According to r2SCAN+rVV10, Ca$_2$GeO$_4$ (010)/SrTiN$_2$ (001) has a work of separation of 0.89 J/m^2, a minimum distance across the interface d$_{min}$ of 2.22 Å and a potential step due to the interface dipole of -0.29 eV. According to r2SCAN+rVV10, RuGa$_2$ (111)/NaHF$_2$ (01-12) has a work of separation of 0.32 J/m^2, a minimum distance across the interface d$_{min}$ of 2.55 Å and a potential step due to the interface dipole of 0.81 eV. According to r2SCAN+rVV10, Mo$_3$B$_2$ (100)/AlB2-type YSi$_2$ (10-10) has a work of separation of 3.80 J/m^2, a minimum distance across the interface d$_{min}$ of 2.08 Å and a contact potential of -0.06 eV. According to r2SCAN+rVV10, C2/c CaGa4O7(20-1) on P63/mmc WSe2(0001) has a work of separation of 0.39 J/m^2, a minimum distance across the interface d$_{min}$ of 2.93 Å and a potential step due to the interface dipole of 0.40 eV. According to r2SCAN+rVV10, La$_2$Si$_2$O$_7$ (011)/TlCl (100) has a work of separation of 0.98 J/m^2, a minimum distance across the interface d$_{min}$ of 2.55 Å and a potential step due to the interface dipole of -0.98 eV. According to r2SCAN+rVV10, the Au (111)–C49-structured TiSi$_2$ (010) interface has a work of separation of 2.57 J/m^2, an adhesion work (no more than twice the surface energy of the metal) of 2.45 J/m^2, a Young contact angle θ$_Y$ of 0 ° and an interfacial separation of 2.00 Å. According to r2SCAN+rVV10, I41/amd ZrSiO4(110) on Cmce Ba5Sb4(001) has a work of separation of 0.77 J/m^2, a minimum distance across the interface d$_{min}$ of 2.61 Å and a potential step due to the interface dipole of 1.43 eV. At the r2SCAN+rVV10 level, YGe (010)/AlGaAs$_2$ (100) [zincblende (110)] (remark: this method failed a lab check: work of separation) shows a work of separation of 1.36 J/m^2. At the r2SCAN+rVV10 level, Cmcm ZrSi2(001) on Fd-3m LaRu2(110) shows a work of separation of 4.05 J/m^2, a minimum distance across the interface d$_{min}$ of 2.33 Å and a contact potential of 0.85 eV. At the r2SCAN+rVV10 level, ThP (100)/ZnSnP$_2$ (100) (remark: this method failed a lab check: work of separation) shows a work of separation of 1.10 J/m^2. According to r2SCAN+rVV10, P21/c ZnAs2(100) on Ibam SiS2(010) has a work of separation of 0.27 J/m^2, a minimum distance across the interface d$_{min}$ of 3.08 Å and a potential step due to the interface dipole of 0.13 eV. According to r2SCAN+rVV10, TbAs (100)/AlAs (110) (remark: this method failed a lab check: work of separation) has a work of separation of 0.58 J/m^2. At the r2SCAN+rVV10 level, TaIr$_3$ (100)/B$_4$C (010) (remark: this method failed a lab check: work of separation) shows a work of separation of 4.62 J/m^2. According to r2SCAN+rVV10, PrB$_6$ (111)/TbPO$_4$ (110) (remark: this method failed a lab check: work of separation) has a work of separation of 1.01 J/m^2. At the r2SCAN+rVV10 level, In$_6$S$_7$ (001)/MoO$_3$ (100) shows a work of separation of 0.29 J/m^2, a minimum distance across the interface d$_{min}$ of 2.33 Å and a potential step due to the interface dipole of -1.23 eV. At the r2SCAN+rVV10 level, V$_3$B$_2$ (100)/Pd$_2$Si (10-10) shows a work of separation of 4.36 J/m^2, a minimum distance across the interface d$_{min}$ of 2.06 Å and a contact potential of -1.09 eV.